DFT results

r²SCAN predicts that GaP:S (F-43m, N_S = 3.9×10²⁰ cm⁻³, 1.56% of P sites) (neutral dopants arranged periodically, cell fixed to the undoped r2SCAN cell) (remark: the same calculation in HSE06 missed its lab check) has a relative shift in the optical (conductivity) effective mass caused by the spin–orbit interaction (undoped host, rigid-band model, matched electron concentration) of 0.0 %.

r²SCAN predicts that InSb (F-43m) with Mg on 1.56% of the In sites (2.3×10²⁰ cm⁻³) (periodic array of neutral dopants, at the undoped r2SCAN+rVV10 lattice) (remark: the same calculation in HSE06 missed its lab check) has a relative change in the optical effective mass due to spin-orbit coupling for the undoped host at the same hole density in the rigid-band approximation of 20 %.

r²SCAN gives BAs:Sn (F-43m, N_Sn = 5.7×10²⁰ cm⁻³, 1.56% of B sites) (neutral dopants arranged periodically, cell fixed to the undoped r2SCAN cell) (remark: the same calculation in HSE06 missed its lab check) a relative shift in the optical (conductivity) effective mass caused by the spin–orbit interaction (undoped host, rigid-band model, matched electron concentration) of 0.0 %.